Simulation summary

La3Ir3Sb4 (I-43d) by r²SCAN => lightness (L*) 69, a* (CIELAB colour) -6, CIE b* -1, CIELAB chroma 6
silver bismuth tin selenide Ag₃Bi₃SnSe₈ (R3̄m) by r2SCAN+rVV10 => principal component of the electric field gradient at the tin site -1.08 ×10²¹ V/m², Sn-site field-gradient asymmetry parameter 0.00
BaSrCu2As4 (Amm2) by r²SCAN => shear modulus 30.2 GPa, Young's modulus 78.4 GPa, lateral contraction ratio ν 0.30, ρ_calc 6.14 g/cm³, bulk modulus 65.0 GPa, universal anisotropy index A^U 0.60
terbium iridium germanide TbIr₂Ge₂ (P4/nmm) by r²SCAN => atomic volume 17.7 Å³ per atom
Na3YIn2O6 (C2/m) by HSE => computed band gap 4.05 eV
sodium tetraiodoindate (NaInI₄) (P2₁/c) by r2SCAN+rVV10 => ΔE(VB1–VB2) 0.00 eV
Ba₂MgAu₆Al intermetallic (R3̄m) by r²SCAN => ρλ along the worst axis 53.3 ×10⁻¹⁶ Ω m²
HfTiB3 (Cmcm) by r²SCAN => absorptive part of the interband relative permittivity at 3 eV 14, absorptive part of the interband relative permittivity at 5 eV 10
YSc₂Mg₈ intermetallic (C2/m) by r²SCAN => atomic volume 23.8 Å³ per atom
Sr8Sb5I (I-4) by r²SCAN => r2SCAN band gap without spin-orbit coupling 1.62 eV
strontium scandium bismuth arsenide Sr₂Sc₂Bi₂As (I4/mmm) by r2SCAN+rVV10 => reflectance at a wavelength of 450 nm 43 %, reflectance at a wavelength of 550 nm 38 %, reflectance at a wavelength of 633 nm 39 %, reflectance at a wavelength of 650 nm 39 %
Ni₂GaAl intermetallic (P4/mmm) by r²SCAN => plasma frequency 7.19 eV, root-mean-square Fermi velocity 7.70 ×10⁵ m/s, resistivity–mean free path product (ρλ) 7.46 ×10⁻¹⁶ Ω m², min. plasma freq. 6.85 eV, largest principal plasma frequency 7.36 eV, best-axis ρλ 7.28 ×10⁻¹⁶ Ω m²
Ta2WS6 (C2/m) by r2SCAN+rVV10 => reflectance at a wavelength of 450 nm 43 %, reflectance at a wavelength of 550 nm 42 %, reflectance at a wavelength of 633 nm 39 %, reflectance at a wavelength of 650 nm 38 %
barium praseodymium protactinium oxide Ba₂PrPaO₆ (P2₁/c) by r²SCAN => m_e* (15° from a*) 23 m0
yttrium silver gold oxide Y₂AgAuO₄ (P6̄m2) by r²SCAN => closest Au–O contact distance 2.02 Å, closest Ag–O contact distance 2.06 Å, closest Y–O contact distance 2.27 Å
Ag4SnF10 (I4/m) by r²SCAN => ρ_calc 6.18 g/cm³
Zr₂Rh₅Ga intermetallic (Pbam) by r²SCAN => principal component of the electric field gradient at the zirconium site 1.36 ×10²¹ V/m², Zr-site field-gradient asymmetry parameter 0.39, Zr quadrupolar coupling magnitude 5.77 MHz, highest NQR transition frequency for Zr 1.68 MHz, principal component of the electric field gradient at the gallium site 3.44 ×10²¹ V/m², Ga-site field-gradient asymmetry parameter 0.85
CrRh6Ir (P4/mmm) by r²SCAN => average Bader volume of Cr 9.7 Å³, average Bader volume of Rh 14.1 Å³, average Bader volume of Ir 15.2 Å³
zirconium nitride Zr₄N₅ (I4/m) by r²SCAN => principal component of the electric field gradient at the zirconium site -6.26 ×10²¹ V/m², Zr-site field-gradient asymmetry parameter 0.97, Zr quadrupolar coupling magnitude 26.6 MHz, highest NQR transition frequency for Zr 7.09 MHz
η-Ti₄Zn₂N by r²SCAN => principal component of the electric field gradient at the zinc site 2.75 ×10²¹ V/m², Zn-site field-gradient asymmetry parameter 0.00, Zn quadrupolar coupling magnitude 8.12 MHz, highest NQR transition frequency for Zn 2.44 MHz, principal component of the electric field gradient at the nitrogen site 0.10 ×10²¹ V/m², N-site field-gradient asymmetry parameter 0.00
Sc₆Ge₂SiTe₃ (C2/m) by r²SCAN => average imaginary part of the interband relative permittivity (800–2500 nm) 14
thallium copper osmium bromide TlCuOsBr₆ (P312) by r2SCAN+rVV10 => atomic volume 29.7 Å³ per atom
Hf4ZnC2S (P-6m2) by r²SCAN => ρλ along the worst axis 57.2 ×10⁻¹⁶ Ω m²
copper magnesium oxide CuMg₅O₆ (C2/m) by r²SCAN => electron effective mass along [010] 5.5 m0, m_e* (31° from a*) 23 m0